With LDA, we obtain for CsTlZn2P2 (P-3m1) an E_form of -0.2 eV atom⁻¹.

With HSE, we obtain for Sr5N2Se2 (C2/m) an E_form of -1.2 eV atom⁻¹.

With GGA-PBEsol, we obtain for Hf2CSe (P63/mmc) an E_form of -1.3 eV atom⁻¹.

With r²SCAN, we obtain for Sc5P4Sb (R-3m) an E_form of -1.6 eV atom⁻¹.

With GGA-PBEsol, we obtain for MnFeCo2Ge2 (Pmc21) an E_form of -0.2 eV atom⁻¹.

With HSE, we obtain for Sr2Ag2MgO2Se2 (I4/mmm) an E_form of -1.8 eV atom⁻¹.

With PET-OMat-S (machine-learned potential), we obtain for ZrWGe (P4/nmm) an E_form of -0.4 eV atom⁻¹.

With SevenNet-0 (machine-learned potential), we obtain for CuAgSi4P6 (Cm) an E_form of -0.1 eV atom⁻¹.

With HSE, we obtain for NaMg5 (P6/mmm) an E_form of 0.1 eV atom⁻¹.

Calculations on MgNiZn10 (Imm2) with HSE (remark: doubtful: it includes the strain energy of another functional's geometry) yield an E_form of -0.1 eV atom⁻¹.

With SevenNet-0 (machine-learned potential), we obtain for GaLuO3 (Cmcm) an E_form of -2.7 eV atom⁻¹.

With SevenNet-0 (machine-learned potential), we obtain for BaZrNi2Sb2 (R3m) an E_form of -0.7 eV atom⁻¹.

With BLYP, we obtain for Sc2Pt2Ge3 (Cmcm) (remark: doubtful: it includes the strain energy of another functional's geometry) an E_form of -0.6 eV atom⁻¹.

Calculations on NaLi2AcSb2 (P-3m1) with mBEEF yield an E_form of -0.9 eV atom⁻¹.

With PET-OMat-S (machine-learned potential), we obtain for LuLi6Se8 (Fm-3m) an E_form of -0.6 eV atom⁻¹.

With SG4, we obtain for Ag2ZnGeSe3Te (Cm) an E_form of -0.2 eV atom⁻¹.

With r²SCAN, we obtain for Au4In (Imma) an E_form of -0.1 eV atom⁻¹.

Calculations on LaIr2Zn2 (I4/mmm) with rev-vdW-DF2 yield an E_form of -0.3 eV atom⁻¹.

Calculations on triclinic Ag2Mo2O7 with HSE yield an E_form of -1.4 eV atom⁻¹.

Calculations on HfZrCo4 (F-43m) with GGA-PBEsol yield an E_form of -0.4 eV atom⁻¹.

Calculations on Pb2BiNbO6 (C2/m) with LDA (remark: doubtful: it includes the strain energy of another functional's geometry) yield an E_form of -2.1 eV atom⁻¹.

With vdW-DF-C09, we obtain for GeF4 (C2/c) (remark: doubtful: it includes the strain energy of another functional's geometry) an E_form of -2.3 eV atom⁻¹.

With LDA, we obtain for MnAuIn (I4mm) (remark: doubtful: it includes the strain energy of another functional's geometry) an E_form of 0.2 eV atom⁻¹.

Calculations on Ca6Cd2N (Fm-3m) with GGA-PBEsol yield an E_form of -0.5 eV atom⁻¹.

Calculations on Mg2Hf2Ti (I4/mmm) with SCAN (remark: doubtful: it includes the strain energy of another functional's geometry) yield an E_form of 0.0 eV atom⁻¹.

Calculations on NbRu (P4/nmm) with RPA@r²SCAN yield an E_form of -0.1 eV atom⁻¹.

With MS-B86bl, we obtain for Ba5Bi2OSe (P4/mmm) an E_form of -1.6 eV atom⁻¹.

With LDA, we obtain for Ru3Ni2Cu (P3m1) (remark: doubtful: it includes the strain energy of another functional's geometry) an E_form of 0.2 eV atom⁻¹.

With r²SCAN, we obtain for Ba2AlSnP (P21/m) an E_form of -0.9 eV atom⁻¹.

Calculations on Sn2HfSiO6 (R3) with TM (remark: doubtful: it includes the strain energy of another functional's geometry) yield an E_form of -2.4 eV atom⁻¹.

With GGA-PBEsol, we obtain for NbCrW (P-4m2) an E_form of 0.1 eV atom⁻¹.

With r²SCAN+D3(BJ), we obtain for ScAl2B5N8 (P3m1) an E_form of -0.5 eV atom⁻¹.